{"formula": "amorphous phase of InGaZnO4 (270 K/ps quench)", "case": "Zn atom (bonded to 4 O; 3.69 Å from the defect) at an O vacancy (charge 0; the missing O was bonded to 2 In, 1 Ga and 1 Zn; nearest metals Ga at 1.5 Å, Zn at 2.2 Å, In at 2.3 Å, In at 2.8 Å and Ga at 3.3 Å)", "xc": "r2SCAN", "remark": "such values missed their lab check; a learned potential made the glass", "quadrupole coupling C_Q of ⁶⁷Zn [MHz]": 24.1, "field-gradient asymmetry η": 0.72}